Simulation summary

We ran HSE06 ΔSCF on r2SCAN geometries on Sn substituting for Si in alpha-quartz SiO$_{2}$ (charge 0, atom: O with 1 Si at 1.61 Å and 1 Sn at 1.91 Å, 1.9 Å from the defect) (remark: such values missed their lab check) and found that its binding-energy shift of the O 1s photoemission peak from its position in the defect-free material is -0.52 eV.